Computed values

crystal; space group; method; remark; result
NbRhIrGa; I-4m2; r²SCAN; -; average volume per atom 14.9 A^3/atom
Hf2Si; I4/mcm; r²SCAN; metallic, and in good metals electrons carry most of the heat; "electronic thermal conductivity LσT at 300 K (Wiedemann–Franz) 32 W m-1 K-1; B/G ratio 1.36; longitudinal speed of sound 5.05 km s⁻¹; transverse wave speed c_T 3.08 km s⁻¹; average acoustic velocity 3.40 km s⁻¹; Debye temp. 383 K; minimum lattice thermal conductivity 0.89 W m-1 K-1"
C16H12BrFO2S; P-1; r²SCAN+rVV10; -; electron effective mass m* 6.60 mₑ
C13H23N3O3; P1; r²SCAN+rVV10; -; "G-modulus 4.9 GPa; Young modulus 13.1 GPa; Poisson's ratio ν 0.33; D_calc 1.30 g cm⁻³; bulk modulus of elasticity 12.8 GPa; A^U 1.6"
RhAl4; C2/c; r²SCAN; -; "average QTAIM atomic volume of Rh 36.3 Å³; average QTAIM atomic volume of Al 10.9 Å³"
TiPd4Au2; C2/m; r²SCAN; -; "real part ε_1 of the complex permittivity for 633 nm light -0.25; absorptive part ε_2 of the complex permittivity for 633 nm light 44"
Ag2PO4; P21/m; HSE06; -; theoretical spin-resolved band gap (one channel) 3.61 eV
KCdTiCl6; C2/c; r²SCAN+U+rVV10; -; largest magnetic moment from the spin density integrated over an atomic sphere 0.84 μ_B